When orthorhombic perovskite HfO3Sr (No. 62) is calculated with r²SCAN, the electron occupation of the 5d subshell per hafnium atom is 1.8, the band center ε_5d − E_VBM of occupied Hf states is -2.64 eV, the electron occupation of the 2p subshell per oxygen atom is 5.1 and the band center ε_2p − E_VBM of occupied O states is -1.60 eV.

When Ba2NiO6W (No. 225) is calculated with r2SCAN+U, the electron occupation of the 2p subshell per oxygen atom is 5.1 and the band center ε_2p − E_VBM of occupied O states is -1.96 eV.

We ran r²SCAN on Be2K2Na4O5 (No. 136) and found that its electron occupation of the 3p subshell per potassium atom is 5.9, its band center ε_3p − E_VBM of occupied K states is -12.95 eV, its electron occupation of the 2p subshell per oxygen atom is 5.2 and its band center ε_2p − E_VBM of occupied O states is -1.40 eV.

We ran r²SCAN on Zr3Ni4Ge2Si2 (Immm) and found that its electron occupation of the 4p subshell per germanium atom is 3.1, its centre of gravity of the occupied Ge 4p states with respect to the Fermi energy is -3.66 eV, its electron occupation of the 3p subshell per silicon atom is 3.2 and its centre of gravity of the occupied Si 3p states with respect to the Fermi energy is -4.15 eV.

We ran r²SCAN on Al2Hf3Nb3 (No. 47) and found that its electron occupation of the 5d subshell per hafnium atom is 3.0, its centre of gravity of the occupied Hf 5d states with respect to the Fermi energy is -1.73 eV, its electron occupation of the 4d subshell per niobium atom is 4.3, its centre of gravity of the occupied Nb 4d states with respect to the Fermi energy is -1.55 eV, its electron occupation of the 3p subshell per aluminum atom is 2.3 and its centre of gravity of the occupied Al 3p states with respect to the Fermi energy is -2.38 eV.

When Al2GaNi9 (No. 123) is calculated with r²SCAN, the electron occupation of the 3d subshell per nickel atom is 8.8, the centre of gravity of the occupied Ni 3d states with respect to the Fermi energy is -2.04 eV, the electron occupation of the 4s subshell per gallium atom is 1.3, the centre of gravity of the occupied Ga 4s states with respect to the Fermi energy is -7.40 eV, the electron occupation of the 4p subshell per gallium atom is 2.5 and the centre of gravity of the occupied Ga 4p states with respect to the Fermi energy is -4.39 eV.

We ran r²SCAN on PdPt2Zn (Cmmm) and found that its electron occupation of the 4d subshell per palladium atom is 9.2, its centre of gravity of the occupied Pd 4d states with respect to the Fermi energy is -3.06 eV, its electron occupation of the 5d subshell per platinum atom is 9.1, its centre of gravity of the occupied Pt 5d states with respect to the Fermi energy is -3.17 eV, its electron occupation of the 3d subshell per zinc atom is 10 and its centre of gravity of the occupied Zn 3d states with respect to the Fermi energy is -7.22 eV.

We ran r²SCAN on O12RbSe2V3 (No. 173) and found that its electron occupation of the 4p subshell per rubidium atom is 6.0, its band center ε_4p − E_VBM of occupied Rb states is -8.62 eV, its electron occupation of the 3d subshell per vanadium atom is 2.9, its band center ε_3d − E_VBM of occupied V states is -3.20 eV, its electron occupation of the 4p subshell per selenium atom is 2.0 and its band center ε_4p − E_VBM of occupied Se states is -4.80 eV.

We ran r²SCAN on Y3MgIr2PdZn2 (Amm2) and found that its electron occupation of the 3d subshell per zinc atom is 10 and its centre of gravity of the occupied Zn 3d states with respect to the Fermi energy is -7.31 eV.

When MoTaTi2 (No. 216) is calculated with r²SCAN, the electron occupation of the 3d subshell per titanium atom is 2.8, the centre of gravity of the occupied Ti 3d states with respect to the Fermi energy is -1.38 eV, the electron occupation of the 5d subshell per tantalum atom is 4.1, the centre of gravity of the occupied Ta 5d states with respect to the Fermi energy is -1.74 eV, the electron occupation of the 4d subshell per molybdenum atom is 5.4 and the centre of gravity of the occupied Mo 4d states with respect to the Fermi energy is -1.80 eV.

We ran r²SCAN on NbTa8 (No. 139) and found that its electron occupation of the 5d subshell per tantalum atom is 4.0, its centre of gravity of the occupied Ta 5d states with respect to the Fermi energy is -1.70 eV, its electron occupation of the 4d subshell per niobium atom is 4.3 and its centre of gravity of the occupied Nb 4d states with respect to the Fermi energy is -1.67 eV.

When Ga2N4Sr5 (No. 64) is calculated with r²SCAN, the electron occupation of the 4s subshell per gallium atom is 1.1, the centre of gravity of the occupied Ga 4s states with respect to the Fermi energy is -6.22 eV, the electron occupation of the 4p subshell per gallium atom is 1.6, the centre of gravity of the occupied Ga 4p states with respect to the Fermi energy is -2.48 eV, the electron occupation of the 2p subshell per nitrogen atom is 4.6 and the centre of gravity of the occupied N 2p states with respect to the Fermi energy is -2.21 eV.

When HfTiIrPd (F-43m) is calculated with r²SCAN, the electron occupation of the 5d subshell per hafnium atom is 3.0, the centre of gravity of the occupied Hf 5d states with respect to the Fermi energy is -3.43 eV, the electron occupation of the 3d subshell per titanium atom is 2.8, the centre of gravity of the occupied Ti 3d states with respect to the Fermi energy is -2.43 eV, the electron occupation of the 5d subshell per iridium atom is 7.9 and the centre of gravity of the occupied Ir 5d states with respect to the Fermi energy is -3.71 eV.

When In3PdPt2Zr3 (No. 189) is calculated with r²SCAN, the electron occupation of the 4d subshell per zirconium atom is 2.9, the centre of gravity of the occupied Zr 4d states with respect to the Fermi energy is -2.66 eV, the electron occupation of the 4d subshell per palladium atom is 9.2, the centre of gravity of the occupied Pd 4d states with respect to the Fermi energy is -3.99 eV, the electron occupation of the 5d subshell per platinum atom is 8.9 and the centre of gravity of the occupied Pt 5d states with respect to the Fermi energy is -4.10 eV.

We ran r²SCAN on Al12BaNi6 (No. 166) and found that its electron occupation of the 5p subshell per barium atom is 5.9, its centre of gravity of the occupied Ba 5p states with respect to the Fermi energy is -13.91 eV, its electron occupation of the 3d subshell per nickel atom is 9.0, its centre of gravity of the occupied Ni 3d states with respect to the Fermi energy is -2.74 eV, its electron occupation of the 3p subshell per aluminum atom is 2.3 and its centre of gravity of the occupied Al 3p states with respect to the Fermi energy is -4.05 eV.

When CoFe3La2Si4 (No. 115) is calculated with r²SCAN, the electron occupation of the 3d subshell per cobalt atom is 7.9, the centre of gravity of the occupied Co 3d states with respect to the Fermi energy is -2.12 eV, the electron occupation of the 3p subshell per silicon atom is 3.1 and the centre of gravity of the occupied Si 3p states with respect to the Fermi energy is -3.05 eV.